crystal, space group, case, functional, density of states within about 0.2 eV of the Fermi level [states/eV per atom], mean Fermi velocity [10⁵ m/s]
AgAuCuZn, Pmmm, on the lattice of RhAuCuZn, rev-vdW-DF2, 0.282, 9.847